Simulation summary

| compound | space group | system | method | surface energy σ [J m-2] |
|---|---|---|---|---|
| IrRaNaH6 | F-43m, cubic | (110) surface plane, slab thickness = 5.6 Å | r²SCAN+rVV10+SOC | 0.45 |